{"compound": "glassy InGaZnO₄", "system": "O atom (neighbours Ga at 1.85 Å (which has 4 O), Ga at 1.86 Å (4 O), In at 2.13 Å (4 O); 2.95 Å from the defect) at an O vacancy (charge 0; the missing O was bonded to 3 In and 1 Ga; nearest metals In at 1.5 Å, In at 2.1 Å, Ga at 2.5 Å, In at 2.8 Å and Ga at 3.5 Å)", "method": "LAK with a full core hole on r²SCAN geometries", "remark": "such values missed their lab check; a learned potential made the glass", "O K-edge NEXAFS onset shift referenced to the same atom without the defect [eV]": 0.25, "O K-edge NEXAFS centroid shift referenced to the same atom without the defect [eV]": 0.22}
{"compound": "amorphous oxide with a metal composition of In:Ga:Zn = 5:1:6", "system": "In atom (bonded to 4 O at 2.04 to 2.18 Å), defect-free, quenched sample 3", "method": "LAK on r²SCAN geometries", "remark": "such values missed their lab check, which had only other elements; a learned potential made the glass", "indium-115 quadrupolar coupling C_Q [MHz]": 338}
{"compound": "a free-standing (001) film of 6 cation layers cut from polar orthorhombic (Pca21) ZrO2", "system": "polar axis c, 1×2 cell, with 2 × (OH⁻ added on the positive face and H⁺ added on the negative face), doped with 2 Al for Zr and 1 O vacancy per 53 Å² cell, dopants in the middle layers", "method": "r²SCAN+rVV10", "remark": "not checked against measurements; the doped film is only metastable", "mean Al ECoN": 4.4, "average length of the bonds formed by aluminum [Å]": 1.829, "average q_Bader(Al) [e]": 2.50, "shortest interatomic distance d(Al–Al) [Å]": 3.84, "smallest separation between aluminum and a vacant oxygen site [Å]": 2.19, "change in bond vectors far from the dopant atoms (mean) [Å]": 0.15}
{"compound": "aqueous-phase Ge–H bond breaking by F⁻ attack on a Ge(GeH₃)₃–H cluster representing germanium", "system": "3 further explicit waters, etchant at 1 mol/L, direct path with no adduct", "method": "LC-ωPBE-D3(BJ)/SMD//B3LYP-D4", "remark": "this method missed its lab check; the change with temperature is unreliable; ωB97M-V's barriers for Ge and SiGe are far above those from measured etch rates", "log10 of the pseudo-first-order Eyring rate constant per bond in s⁻¹ at 80 °C and 1 mol/L etchant": -15.8}
{"compound": "wurtzite cadmium sulfide", "space_group": "P6₃mc", "system": "molybdenum substitutional on cadmium", "method": "HSE06", "emission FWHM at room temperature for hole capture in charge state +1 [eV]": 0.43}
{"compound": "amorphous oxide with a metal composition of In:Ga:Zn = 1:2:1", "system": "O atom (bonded to 3 Ga; 3.21 Å from the defect) at an O vacancy (charge 0; the missing O was bonded to 1 In, 2 Ga and 1 Zn; nearest metals In at 1.4 Å, Ga at 1.8 Å, Zn at 2.5 Å, Ga at 2.5 Å and Ga at 3.5 Å)", "method": "LAK on r²SCAN geometries", "remark": "such values missed their lab check; a learned potential made the glass", "¹⁷O C_Q [MHz]": 4.85}
{"compound": "Mg substituting for Mo at the (112)[1-10] symmetric tilt grain boundary in C11b MoSi2", "system": "1.22 solute atoms per nm²", "method": "PBEsol + Landauer transport", "remark": "the same calculation in r2SCAN missed its lab check on pure metals' clean boundaries; the functionals differ widely on the added resistance; may not be converged; sensitive to the cell, as the crystal has few channels", "ΔγGB (specific resistance change from the clean GB) [fΩ m²]": -1, "areal resistance [fΩ m²]": 12.7, "electron reflection coefficient R (mean) [%]": 64.7, "Landauer conductance per unit cross-sectional area [×10¹⁵ S/m²]": 0.05093}
{"compound": "Nb(110) with 0.8 F per nm² on its terrace", "system": "etch step *NbF2 + *F → NbF3(g) (the Nb is an adatom, and takes F from the terrace), 1.23 nm² cell", "method": "RPBE//r²SCAN+rVV10", "remark": "not checked against measurements", "reaction energy with the adsorbed products as the final state [eV]": 0.40}
{"compound": "B3 (zinc blende) Al₀.₇₅Sc₀.₂₅N containing 12.5 at.% substitutional Zn (cation-site basis) and 4.17% compensating V_N (N-site basis)", "system": "stress-free, one quasi-random Al30Sc12Zn6N46 cell", "method": "r²SCAN+rVV10", "remark": "not checked against measurements", "cell parameter a [Å]": 4.525}
{"compound": "amorphous oxide with a metal composition of In:Ga:Zn = 2:3:1", "system": "Ga atom (neighbours O at 1.78, 1.94 and 1.95 Å; H at 1.54 Å; nearest metal Ga at 3.08 Å; 1.54 Å from the defect) at interstitial H (charge -1; as H on metal; nearest metals Ga at 1.5 Å, Ga at 1.9 Å, Ga at 3.1 Å, Ga at 3.6 Å and In at 3.8 Å)", "method": "r2SCAN", "remark": "not checked against measurements; a learned potential made the glass; usually not the lowest form at this charge; includes a lasting rearrangement of the glass; without the cell's charged background, about 0.2 eV higher per unit of positive charge; with the core hole its sign may differ", "initial-state gallium 1s core-electron binding energy minus its mean value in the film without defects [eV]": 0.04, "Ga 1s BE shift (initial state only, same atom, defective minus pristine) [eV]": -0.05}
{"compound": "bcc barium", "method": "r²SCAN + Boltzmann transport with electron-phonon scattering", "remark": "this method missed its lab check on Hall coefficients for a constant mean free path; the structure isn't fully relaxed", "weak-field ordinary Hall coefficient at 295 K [×10⁻¹⁰ m³/C]": 12.9, "295 K carrier Hall mobility (phonon scattering only) [cm²/(V s)]": 53}
{"compound": "silicon", "system": "titanium interstitial, net spin 3 μB at charge +1 and 2 μB at charge 0", "method": "DD-r²SCAN", "remark": "this level is far from its measurements", "(1+/0) defect level above the top of the valence band [eV]": 1.01, "(1+/0) defect level below the bottom of the conduction band [eV]": 0.14, "experiment": "Si (Fd-3m): defect level above the valence band = 0.89 eV (for Ti, donor (0/+), interstitial), defect level below the conduction band = 0.27 eV (for Ti, 298 K, donor, interstitial)"}
{"compound": "initially bare rutile-phase TiO₂(110) with O replaced by Cl (2 Cl per O) at an areal density of 1.7 O nm⁻²", "system": "reaction O(surface) + 2 HCl(g) → 2 Cl(surface) + H2O(g), 1.15 nm² cell", "method": "RPBE//r²SCAN+rVV10", "remark": "not checked against measurements; a rebuilt layer, which a real surface needn't reach; sensitive to the slab's thickness", "mean energy of reaction for building up this coverage from zero [eV]": -0.49, "incremental reaction energy, averaged from 0.9 per nm² up to this coverage [eV]": -0.40}
{"compound": "bare Ru(0001) versus methylated amorphous SiO2 (a model of SiOCH), with 2.8 Si-CH3 and 1.4 OH per nm²", "system": "initial uptake of bis(ethylcyclopentadienyl)ruthenium after the inhibitor diethyl disulfide (100 Pa; a full layer wherever it stays), precursor at 10 Pa", "method": "transition-state theory on rev-vdW-DF2//r²SCAN+rVV10 (no better than guessing on published processes)", "remark": "this method missed its lab check on sticking probabilities; first steps on ideal surfaces, not a film's selectivity; one patch of a glass that a learned potential made; the limits are for a further step that takes 1 s or no time; the slab may have a lower form; this approach missed its lab check on selectivity; uptake on Ru(0001) is rough; uptake on SiOCH may be too high", "lower limit of the common logarithm of the Ru(0001)-to-SiOCH uptake-rate ratio at 150 °C": 10.9, "upper bound of log_10(r_Ru(0001)/r_SiOCH), r = uptake rate, at 150 °C": 13.8}
{"compound": "a Si vacancy near the interface of SiO2 on Si(001) under 1.5% biaxial tension", "system": "2.1 Å into the Si from interface 1, at a site bonded to 4 Si", "method": "HSE06", "remark": "one site in one model; the defect moves or rebonds away from this site", "total spin magnetic moment (q = +1) [μ_B]": 1, "shortest Si···Si separation across the vacancy, charge state +1 [Å]": 2.38, "highest Hirshfeld atomic spin density, on Si, q = +1 [μ_B]": 0.53}
{"compound": "the gas-phase ion-pair formation e⁻ + ZrCl3(OPh) → ZrCl2(OPh)⁺ + Cl⁻ + e⁻", "method": "PBE0-D3(BJ)//ωB97X-D3(BJ)", "remark": "not checked against measurements", "minimum energy thermochemically required for the reaction at 0 K [eV]": 8.51}
{"compound": "Mo(N(CH3)2)2 adsorbed on Mo(110)", "method": "optB88-vdW//rev-vdW-DF2", "remark": "the same calculation in rev-vdW-DF2 missed its lab check", "formation energy relative to Mo(s), CH₄(g), NH₃(g) and H₂(g) [eV]": 1.53}
{"compound": "cubic BAs", "space_group": "F-43m", "system": "Sb on B's site, neutral", "method": "HSE06 (partly with r²SCAN force constants) + T-matrix and Boltzmann transport", "remark": "the same calculation in r2SCAN missed its lab check; rough, as its electronic state depends on the k-points; rough, as an atom is too loosely held to be harmonic; the force constants are rough", "threshold defect concentration (10% decrease in lattice thermal conductivity κ_lat, 300 K) [cm⁻³]": 3.6e+17, "threshold defect concentration (50% decrease in lattice thermal conductivity κ_lat, 300 K) [cm⁻³]": 3.7e+18}
{"compound": "polar orthorhombic (Pca21) ZrO2 with Lu on 12.5% of the cation sites and Nb on 12.5% of the cation sites", "system": "stress-free, one quasi-random Zr24Lu4Nb4O64 cell, lowest unconstrained path found for polarization reversal in 32 formula units", "method": "r²SCAN+rVV10", "transition-state cell volume normalised by the number of cation sites [Å³]": 34.15, "calculated bandgap energy (at the transition state) [eV]": 3.57}
{"compound": "alpha-quartz SiO2", "space_group": "P3221", "system": "As on Si's site next to interstitial H, net spin 1 μB at charge -1 and 0 μB at charge -2, in a metastable form at charge -2", "method": "r2SCAN", "remark": "it has rearranged away from the named sites; one charge is never the lowest (negative U); the pair isn't bound at some charges; one charge would lose its carrier to a band; such energies were too low in their lab check", "vertical defect-to-conduction-band transition energy, initial charge -2 [eV]": 1.77, "vertical emission energy for radiative hole capture at charge state -2 [eV]": 4.84}
{"compound": "parallel bilayer of InSe in AbbA AbbA stacking", "system": "at +4% biaxial strain, sites lettered from the bottom, anions in capitals", "method": "r²SCAN+rVV10", "remark": "not checked against measurements", "E − E(AbbA BccB) [meV per unit cell]": 108.03, "perpendicular distance between facing atomic planes of neighbouring layers [Å]": 3.918}
{"compound": "free-standing (100) slab of monoclinic (P21/c) Hf₀.₅Zr₀.₅O₂ with 6 cation layers", "system": "Hf and Zr in alternate planes, at -1.5% biaxial strain, bare", "method": "one-shot HSE06 on r²SCAN+rVV10 orbitals and geometries", "remark": "this method missed its lab check; the k-mesh can miss a band edge", "average bulk-referenced IP of the two surfaces [eV]": 8.52}
{"compound": "[Ga(C₂H₄NO₂)(OH)(H₂O)₃]⁺(aq)", "system": "octahedral, singlet, ligand bound by 1 amine N and 1 carboxyl O; ligand, in any protonation state: glycinate", "method": "B3LYP-D4/C-PCM with no outer waters", "r(Ga–O_carboxyl) [Å]": 1.968, "Ga–N_amine bond distance [Å]": 2.061, "length of the Ga–O(H) bond [Å]": 1.856, "r_min(Ga–O_water) [Å]": 2.080, "length of the longest gallium–water bond [Å]": 2.103}
{"compound": "the gas-phase dissociative electron attachment e⁻ + InMe(tBu) → InMe⁻ + tBu", "method": "PBE0-D3(BJ)//ωB97X-D3(BJ)", "remark": "not checked against measurements", "minimum energy thermochemically required for the reaction at 0 K [eV]": 0.39}